According to r2SCAN+rVV10, HF adsorbed on fluorinated hexagonal La2O3(0001), with 15.0 F per nm² (coverage 0.83 per nm², intact) (remark: one of several forms of this termination; the surface is metastable, as it has a lower form) has a length of the shortest adsorbate-to-surface F-La bond of 2.60 Å, a shortest hydrogen-to-acceptor distance, F-H···F, with the H from the adsorbate of 1.46 Å and a largest Δr(F–H) upon adsorption of 0.050 Å.